Calculated properties

Calculations on a neutral Ga interstitial in Mg2PdGa8 (space group P4/mmm) (33-atom cell, from the pure elements) with SevenNet-l3i5 (machine-learned potential) yield a formation energy of 0.77 eV.

Calculations on a neutral Rh-site vacancy (site 3 of 3) in Rh<sub>4</sub>YSr<sub>2</sub>Sb<sub>3</sub> (space group No. 115) (30 atoms per supercell, pure elements as reference) with optB88-vdW (remark: doubtful: it includes the strain energy of another functional's geometry) yield a formation energy of 0.55 eV.

Calculations on neutral interstitial O in SrAsH (space group No. 160) (48 atoms per supercell, pure elements as reference) with optB86b-vdW (remark: doubtful: it includes the strain energy of another functional's geometry) yield a formation energy of -2.51 eV.

Calculations on a neutral Ta vacancy (site 1 of 2) in ZrTa2C3 (space group C2/c) (36-atom cell, from the pure elements) with HSE06 hybrid DFT (remark: doubtful: it includes the strain energy of another functional's geometry) yield a formation energy of 5.71 eV.

With r²SCAN+SOC, we obtain for neutral W on the Pt site (site 4 of 5) in Pt<sub>14</sub>RhW (space group No. 123) (32 atoms per supercell, pure elements as reference) (remark: doubtful: it includes the strain energy of another functional's geometry) a formation energy of -1.17 eV.

Calculations on a neutral Mn vacancy in MnPt2Cu5 (space group Pbam) (32-atom cell, from the pure elements) with r2SCAN meta-GGA yield a formation energy of 2.14 eV.

Calculations on a neutral La-site vacancy (site 2 of 2) in La<sub>3</sub>CaTe<sub>4</sub> (space group No. 194) (64 atoms per supercell, pure elements as reference) with DFT (PBEsol) yield a formation energy of 1.89 eV.

Calculations on a neutral O vacancy (site 2 of 8) in ZrTiGe2O8 (space group Cm) (36-atom cell, from the pure elements) with DFT (PBEsol) yield a formation energy of 3.30 eV.

With DFT (PBEsol), we obtain for a neutral Co-site vacancy in NiCo<sub>2</sub>Rb<sub>2</sub>S<sub>4</sub> (space group No. 69) (36 atoms per supercell, pure elements as reference) a formation energy of 1.51 eV.

Calculations on a neutral Rh-site vacancy (site 3 of 3) in Sn<sub>3</sub>InRh<sub>4</sub>La<sub>2</sub> (space group No. 115) (30 atoms per supercell, pure elements as reference) with HSE06 hybrid DFT (remark: doubtful: it includes the strain energy of another functional's geometry) yield a formation energy of 1.35 eV.

With DFT (PBEsol), we obtain for a neutral Rh-site vacancy in Ag<sub>3</sub>Rh<sub>2</sub>Mg<sub>4</sub> (space group No. 164) (36 atoms per supercell, pure elements as reference) a formation energy of 0.93 eV.

With HSE06 hybrid DFT, we obtain for a neutral Se-site vacancy (site 2 of 3) in ordered ZnS<sub>0.5</sub>Se<sub>0.375</sub>Te<sub>0.125</sub> (space group No. 156) (48 atoms per supercell, pure elements as reference) a formation energy of 3.84 eV.

Calculations on a neutral Ni-site vacancy (site 2 of 4) in Ni<sub>9</sub>La<sub>2</sub>Si (space group No. 65) (36 atoms per supercell, pure elements as reference) with DFT (PBEsol) yield a formation energy of 1.79 eV.

With HSE06 hybrid DFT, we obtain for a neutral Ni-site vacancy in Ni<sub>2</sub>Y<sub>5</sub>As (space group No. 69) (32 atoms per supercell, pure elements as reference) (remark: doubtful: it includes the strain energy of another functional's geometry) a formation energy of 1.52 eV.

With MS1, we obtain for neutral Al on the Ti site in Al<sub>3</sub>Pd<sub>4</sub>Ti (space group No. 166) (32 atoms per supercell, pure elements as reference) (remark: doubtful: it includes the strain energy of another functional's geometry) a formation energy of -0.44 eV.

With r²SCAN+D3(BJ)-ATM, we obtain for a neutral Al vacancy in La3TiAl2O9 (space group Cmmm) (30-atom cell, from the pure elements) (remark: doubtful: it includes the strain energy of another functional's geometry) a formation energy of 6.32 eV.

Calculations on a neutral Bi-on-Mg antisite (9-fold site) in Mg6IrBi2 (space group P31m) (27-atom cell, from the pure elements) with mBEEF (remark: doubtful: it includes the strain energy of another functional's geometry) yield a formation energy of 0.57 eV.

With r2SCAN meta-GGA, we obtain for neutral interstitial Li in ordered In<sub>0.4</sub>Ga<sub>0.2</sub>Al<sub>0.4</sub>As (space group No. 44) (30 atoms per supercell, pure elements as reference) (remark: doubtful) a formation energy of 0.35 eV.

Calculations on a neutral Ag self-interstitial in TaAg<sub>3</sub>SSe<sub>3</sub> (space group No. 160) (32 atoms per supercell, pure elements as reference) with HSE06 hybrid DFT (remark: doubtful: it includes the strain energy of another functional's geometry) yield a formation energy of 1.77 eV.

Calculations on a neutral Y-site vacancy (next to 4 Ge and 8 Zn) in Zn<sub>3</sub>Y<sub>2</sub>Ge (space group No. 69) (36 atoms per supercell, pure elements as reference) with DFT (PBEsol) yield a formation energy of 3.25 eV.

Calculations on a neutral In vacancy in InAs (space group P42/mnm) (32-atom cell, In-rich) with PET-OMAD-S (machine-learned potential) yield a formation energy of 2.91 eV.

With PET-OMat-S (machine-learned potential), we obtain for a neutral N vacancy in Ba2RuN2 (space group I4/mmm) (25-atom cell, from the pure elements) a formation energy of 2.94 eV.

With TM, we obtain for a neutral As-site vacancy (next to 6 Cu and 1 Mg) in CuMgAs (space group No. 156) (54 atoms per supercell, pure elements as reference) (remark: doubtful: it includes the strain energy of another functional's geometry) a formation energy of 2.17 eV.

With DFT-LDA, we obtain for a neutral Sc vacancy (next to 1 P and 4 S) in Sc8P3S4 (space group C2/m) (30-atom cell, from the pure elements) (remark: doubtful: it includes the strain energy of another functional's geometry) a formation energy of 2.60 eV.

Calculations on a neutral S-site vacancy (site 2 of 5) in W<sub>3</sub>Ta<sub>2</sub>S<sub>5</sub>Se<sub>5</sub> (space group No. 8) (30 atoms per supercell, pure elements as reference) with optB88-vdW (remark: doubtful: it includes the strain energy of another functional's geometry) yield a formation energy of 3.35 eV.

Calculations on neutral Nb on the Ta site in ordered Ta<sub>0.5</sub>Nb<sub>0.5</sub>Mo<sub>3</sub> (space group No. 123) (32 atoms per supercell, pure elements as reference) with DFT (PBEsol) yield a formation energy of 0.12 eV.

Calculations on a neutral Pd-site vacancy (8-fold site) in Pd<sub>3</sub>ScCa<sub>2</sub>As<sub>4</sub> (space group No. 115) (40 atoms per supercell, pure elements as reference) with DFT (PBEsol) yield a formation energy of 1.62 eV.

With SevenNet-l3i5 (machine-learned potential), we obtain for a neutral O vacancy in CaLa2InO (space group P4/mmm) (30-atom cell, from the pure elements) a formation energy of 5.95 eV.

Calculations on neutral interstitial O in In<sub>2</sub>Ti<sub>6</sub>N (space group No. 164) (27 atoms per supercell, pure elements as reference) with DFT (PBEsol) yield a formation energy of -3.65 eV.

With MACE-MPA-0 (machine-learned potential), we obtain for a neutral O-site vacancy in Ga<sub>2</sub>SrO<sub>4</sub> (space group No. 122) (28 atoms per supercell, pure elements as reference) a formation energy of 4.67 eV.

Calculations on a neutral Ca-site vacancy (next to 7 Cu) in AlCu<sub>3</sub>Ca<sub>4</sub> (space group No. 25) (32 atoms per supercell, pure elements as reference) with optB88-vdW yield a formation energy of 1.91 eV.

With DFT-LDA, we obtain for a neutral Mg-site vacancy (site 1 of 2) in GaMg<sub>3</sub> (space group No. 166) (supercell of 32 atoms, under magnesium-rich conditions) (remark: doubtful: it includes the strain energy of another functional's geometry) a formation energy of 0.49 eV.